DFT results

At the PBEsol level, a neutral Ac vacancy defect in Na2AcYSe4 (space group P2/m, #10) (32-atom simulation cell) (remark: doubtful: the moment doesn't fit the electron count, so bands are partly filled on this k-mesh) shows a net μ_spin per cell of 2.877 μB and a largest local magnetic moment (spin contribution) of 0.311 μB. At the r²SCAN+SOC level, a neutral Pd vacancy defect (site 3 of 5) in Y3TaPd12 (space group P4/mmm, #123) (32-atom simulation cell) shows a density of electronic states g(E) within roughly 0.4 eV on either side of the Fermi level of 0.245 states/eV per atom.